[MS-B86bl] MoAlN2 in P3m1, C_{N} (next to 3 Al and 1 Mo), 12.5% C: DOS within ~0.4 eV of EF = 0.580 states/eV per atom
[hybrid DFT (HSE06)] Sc4Ag2ZnGa in R-3m, Mg_{Sc} (next to 4 Ag, 3 Ga and 1 Zn), 1 in 16: DOS within ~0.4 eV of EF = 0.479 states/eV per atom
[DFT-LDA] pyrite-type lead(IV) oxide, Ga_{Pb}, 1 in 8: net μ_spin per cell = 1.031 μ_B, maximum local spin moment = 0.135 μ_B
[EV93] Sc7NiBr12 in R-3: maximum local spin moment = 0.548 μ_B
[SevenNet-0 (machine-learned potential)] V2MoMn in F-43m, (110) surface, 6.2 Å film: γ_surf = 2.99 J/m2
[DFT (r2SCAN)] AuO in P21/c, (110) face, 14.0 Å film (remark: doubtful): E_vac − EF = 6.41 eV
[DFT (r2SCAN)] Ac2MnO2Se2 in P-1, V_{Se}^0, 28-atom cell: computed largest spacing between adjacent energy levels near the Fermi level = 0.883 eV, computed gap between the highest occupied and lowest unoccupied levels = 0.792 eV
[BLYP] Sr2Au6AgZn in C2/m, V_{Au}^0 (site 2 of 2), 30-atom cell: DOS within ~0.4 eV of EF = 0.359 states/eV per atom
[rev-vdW-DF2] YZrN2 in P4/mmm, Zr_{Y}^0, 32-atom cell: DOS within ~0.4 eV of EF = 0.259 states/eV per atom
[DFT-LDA] cadmium diarsenide in I4122, Sr_{Cd}, 1 in 16 (remark: doubtful: it includes the strain energy of another functional's geometry): ΔE_sub = -1.86 eV
[hybrid DFT (HSE06)] CsAgTeS3 in P21/c: computed largest spacing between adjacent energy levels near the Fermi level = 2.880 eV, computed gap between the highest occupied and lowest unoccupied levels = 2.880 eV; vs observed: CsAgTeS3 (β-KAgTeS3 type): band gap 2.4 eV
[DFT (PBEsol)] Rb4CuSi2O7 in P-1, S_{O} (site 3 of 4), 1 in 14: net μ_spin per cell = 2 μ_B, maximum local spin moment = 0.549 μ_B
[rev-vdW-DF2] tantalum ditelluride in Cm: DOS within ~0.4 eV of EF = 0.629 states/eV per atom
[DFT (PBEsol)] ordered In0.8Al0.2Sb in I-4m2: lowest zone-center optical phonon frequency (negative if imaginary) = 34.01 cm^-1
[DFT (r2SCAN)] B27 titanium monosilicide, (110) face, 7.9 Å film: DOS within ~0.2 eV of EF = 0.592 states/eV per atom
[DD-PBE0] Sr3Al3Ge2NbO14 in P321: computed bandgap = 6.70 eV
[DFT (PBEsol)] Sr2PtAuAl12 in I4/mmm: DOS within ~0.4 eV of EF = 0.249 states/eV per atom, SrPtAl6–SrAuAl6 mixing energy (P4/mmm endmembers as reference) = -6.606 meV atom⁻¹
[DFT-LDA] chalcopyrite zinc tin arsenide: computed gap between the highest occupied and lowest unoccupied levels = 0.000 eV
[DFT (PBEsol)] GaAl3N2As2 in P3m1, Ge substituting for As (next to 4 Al), 1 in 8: ΔE_sub = 1.04 eV
[LAK] Ba3Sr3SnGeO2 in R-3m: V/N = 30.2 Å3/atom
[HSE12] MnCo2Sn in Fm-3m, Ga substituting for Co, 25% Ga: DOS within ~0.4 eV of EF = 0.185 states/eV per atom, spin polarisation near the Fermi level = 1.87 %, net μ_spin per cell = 13.31 μ_B, maximum local spin moment = 4.197 μ_B
[PET-OMAD-S (machine-learned potential)] ScPd5Zn4 in P4/mmm, (110) face, 9.0 Å film: γ_surf = 1.16 J/m2
[DFT (PBEsol)] Rh6In3B2Sn2 in P-62m, Sn_{In}^0, 26-atom cell, from the pure elements: E_form = -0.42 eV
[N12] Sr2Ag2PBi in P3m1, (11-20) face, 4.6 Å film (remark: doubtful: it includes the strain energy of another functional's geometry): γ_surf = 0.48 J/m2